{"compound": "TiMoNb₃Ru₅", "space_group": "#6", "system": "under uniaxial strain of +2% in the [100] direction", "method": "MACE-MPA-0 (machine-learned potential)", "total energy per atom referenced to zero strain [meV atom⁻¹]": 2.957, "applied uniaxial stress (σ > 0 for tension) [GPa]": 2.836}
{"compound": "tungsten sulfide selenide (WSeS)", "space_group": "#164", "system": "under uniaxial strain of -1.2% in the [1-100] direction", "method": "PET-OMat-S+D3(BJ) (machine-learned potential)", "total energy per atom referenced to zero strain [meV atom⁻¹]": 1.748, "applied uniaxial stress (σ > 0 for tension) [GPa]": -2.487}
{"compound": "ScInO3", "space_group": "R32", "system": "+2% biaxial strain in the (0001) plane", "method": "SevenNet-0 (machine-learned potential)", "total energy per atom referenced to zero strain [meV atom⁻¹]": 8.811, "mean in-plane normal stress in the tension-positive convention [GPa]": 5.564}
{"compound": "PtNi₂", "space_group": "#139", "system": "under uniaxial strain of +0.8% in the [110] direction", "method": "MEAM (force field)", "remark": "doubtful: it relaxed to a cell whose proportions differ from the given one's by over 8%", "total energy per atom referenced to zero strain [meV atom⁻¹]": 0.195, "applied uniaxial stress (σ > 0 for tension) [GPa]": 0.634}
{"compound": "sodalite-type magnesium monoxide", "system": "-2% (001) biaxial strain", "method": "PBE", "total energy per atom referenced to zero strain [meV atom⁻¹]": 8.252, "mean in-plane normal stress in the tension-positive convention [GPa]": -4.375}
{"compound": "LiHgP", "space_group": "#216", "system": "+1% (111) biaxial strain", "method": "PBE", "total energy per atom referenced to zero strain [meV atom⁻¹]": 1.252, "mean in-plane normal stress in the tension-positive convention [GPa]": 1.048}
{"compound": "In₆Sn", "space_group": "#12", "system": "-1.5% (001) biaxial strain", "method": "PBEsol", "remark": "doubtful", "total energy per atom referenced to zero strain [meV atom⁻¹]": 3.437}
{"compound": "SnSiGeO₆", "space_group": "#1", "system": "-3% (001) biaxial strain", "method": "PBE", "total energy per atom referenced to zero strain [meV atom⁻¹]": 4.986, "mean in-plane normal stress in the tension-positive convention [GPa]": -1.816}
{"compound": "MgPb₂S₂Se", "space_group": "#71", "system": "-3.6% equibiaxial strain in (001), other strain components zero", "method": "PET-MAD-S 1.6 (machine-learned potential)", "total energy per atom referenced to zero strain [meV atom⁻¹]": 27.64, "mean in-plane normal stress in the tension-positive convention [GPa]": -5.405}
{"compound": "PtNi₄Zn₅", "space_group": "#12", "system": "under uniaxial strain of +3% in the [100] direction", "method": "PBE", "remark": "doubtful: it includes the strain energy of another functional's geometry", "total energy per atom referenced to zero strain [meV atom⁻¹]": -0.381}
{"compound": "CdZnSn₂O₆", "space_group": "#146", "system": "+1% equibiaxial strain in (0001), other strain components zero", "method": "PBEsol", "remark": "doubtful", "total energy per atom referenced to zero strain [meV atom⁻¹]": 2.758}
{"compound": "Ti₂Ag", "space_group": "#139", "system": "under uniaxial strain of -1.5% in the [110] direction", "method": "PET-OMat-S (machine-learned potential)", "total energy per atom referenced to zero strain [meV atom⁻¹]": 0.547, "applied uniaxial stress (σ > 0 for tension) [GPa]": -0.691}
{"compound": "Bi₂Sb₄Se₂Te₇", "space_group": "#12", "system": "ε = +2.4% along [010], all other strain components zero", "method": "LDA", "total energy per atom referenced to zero strain [meV atom⁻¹]": 4.652, "applied uniaxial stress (σ > 0 for tension) [GPa]": 1.973}
{"compound": "2H-germanium", "system": "+3.6% equibiaxial strain in (10-10), other strain components zero", "method": "PBEsol", "total energy per atom referenced to zero strain [meV atom⁻¹]": 29.45, "mean in-plane normal stress in the tension-positive convention [GPa]": 5.245}
{"compound": "Sn₄Ge₉Si₃", "space_group": "#156", "system": "under uniaxial strain of +3% in the [0001] direction", "method": "PW91", "total energy per atom referenced to zero strain [meV atom⁻¹]": 8.356, "applied uniaxial stress (σ > 0 for tension) [GPa]": 3.250}
{"compound": "TaNbO₄", "space_group": "#113", "system": "[001], [100] shear strain component = +1.5%", "method": "MACE-MPA-0 (machine-learned potential)", "total energy per atom referenced to zero strain [meV atom⁻¹]": 0.592, "shearing stress (τ) [GPa]": 1.038}